DFT results

CH5NO2 (Pc) by r2SCAN+D3(BJ) -> computed band gap 5.1 eV
Ru2In3Pb (Pmna) by rev-vdW-DF2 (remark: doubtful: it includes the strain energy of another functional's geometry) -> E − E(Fmmm ordering) -0.811 meV atom⁻¹
Al6P4SbAs (C222) by GW (G0W0 from r2SCAN) -> computed minimum direct band gap 1.953 eV
VNi3Si2 (P-6m2) by PET-OMat-S (machine-learned potential) -> elastic stiffness constant C11 107.2 GPa, elastic stiffness constant C12 371.4 GPa, elastic stiffness constant C13 78.09 GPa, elastic stiffness constant C33 385.1 GPa, elastic stiffness constant C44 -0.33 GPa
Si4Ge3Sn (Pmm2), +4.5% biaxial strain in the (010) plane by GFN1-xTB (tight binding) -> strain energy 38.86 meV atom⁻¹, average in-plane normal stress (+ tensile, − compressive) 5.368 GPa
AlAs2Ga2N (P-3m1) by PET-OMAD-S (machine-learned potential) -> average volume per atom 15 Å³/atom
AlAuSe4Si (I-4) by DFT (LDA) -> computed band gap 1.4 eV
HoNiBi (F-43m) by MACE-MPA-0 (machine-learned potential) -> average volume per atom 23 Å³/atom
Ag2CoY8 (C2/m), uniaxial [001] strain of +1.5% by MACE-MPA-0 (machine-learned potential) -> average volume per atom 27 Å³/atom
Co4GePt4 (I4/mmm) by DFT (LDA) -> elastic stiffness constant C13 209.3 GPa, elastic stiffness constant C33 346.0 GPa, elastic stiffness constant C44 144.7 GPa, largest atomic spin magnetic moment 1.546 μB, magnetocrystalline anisotropy energy (MAE, easy axis positive) 0.317 meV atom⁻¹, magneto-crystalline anisotropy energy (MAE) per volume (positive values favour an easy axis) 4.026 MJ/m³
Mn2N (P63/mmc) by TM (remark: doubtful: the cell isn't fully relaxed) -> computed band gap 0.0 eV
Rb2LiAuH6 (I4/mmm) by DFT-PBEsol -> heat of formation -0.2 eV per atom
BrISn (Pnma) by DFT (LDA) -> computed band gap 2.1 eV
S4SnW (Cm), using the WSnSe4 cell parameters by optB88-vdW -> near-Fermi-level density of states (DOS, window half-width ≈ 0.2 eV) 0.406 states/eV per atom
C20H10N2 (P-1), 4 GPa by evGW0@r2SCAN -> computed minimum direct band gap 2.003 eV
O2Si (P6322), -2.4% strain along the [11-20] axis, no transverse cell relaxation by HSE06+BSE -> binding energy E_b of the lowest-energy direct exciton 1.384 eV, reflectance R at λ = 589 nm 4.445 %, real refractive index (589 nm) 1.534; vs experimental value: unstrained O2Si (amorphous): refractive index = 1.46 (glass); unstrained O2Si (α-quartz, P3121): exciton binding energy = 0.6 eV (single crystal, approximate, absorption edge minus first exciton peak)
BiFeGa2O6 (R3) by TASK (remark: not the ground state) -> largest atomic spin magnetic moment 4.219 μB
SnPt2S4Se2 (P3m1) by PBEsol0 -> photon energy at which the absorption coefficient reaches 10 μm⁻¹ 2.312 eV, reflectance R at λ = 589 nm 37.31 %, real refractive index (589 nm) 4.137, optical constant k at λ = 589 nm 0.090, real refractive index (193 nm) 2.333, optical constant k at λ = 193 nm 1.627
Se (C2221), -3% uniaxial strain along [010] by HSE06+D3(BJ) -> computed band gap 1.6 eV; vs experimental value: unstrained Se (trigonal): band gap = 1.8 eV (300 K, direct)
Cd3FeIr4 (P4/mmm) by r2SCAN+rVV10 -> heat of formation 0.2 eV per atom
Al3As2BP2 (Cmm2) by SCAN -> computed minimum direct band gap 1.171 eV
Sc2AsSbO8 (Cmmm) by DFT-PBEsol -> CBM effective mass 0.33 m0
LiCd2ScTe4 (I-42m) by PET-OMAD-S (machine-learned potential) -> lowest optical phonon frequency at Γ (imaginary shown as negative) 34.63 cm^-1
NbW4S9Te (R3m) by r2SCAN+D3(BJ) -> crystal density 7.345 g/cm³, ⟨d_NN⟩ 2.441 Å, a 3.235 Å, cell length c 93.11 Å, average distance from the Nb site to its 6 nearest neighbors 2.448 Å